Calculated properties

## ordered In₀.₂₅Al₀.₇₅As in No. 215, W replacing In, an ordered alloy
DD-RSH-CAM results
nearest-neighbour W–As distance, charge state +1: 2.47 angstrom
W off-site displacement, q = +1: 0.02 angstrom
nearest-neighbour W–As distance, charge state 0: 2.50 angstrom
W off-site displacement, q = 0: 0.09 angstrom
nearest-neighbour W–As distance, charge state -1: 2.54 angstrom
W off-site displacement, q = -1: 0.00 angstrom